Calculated properties

formula & symmetry & theory & static powder d$_{eff}$ [pm/V] & largest zero-frequency second-harmonic coefficient d for co-polarized fields [pm/V] \\
\hline
Li2CaGeO4 & I-42m & r2SCAN, static, by perturbation theory & 0.65 & 0.88 \\